{"formula": "HfTi₂Ag₃", "sg": "P4/mmm, #123", "case": "lattice parameters set to HfTi₂Zn₃ values", "xc": "r²SCAN", "lowest zone-center optical phonon frequency (negative if imaginary) [cm^-1]": 93.90}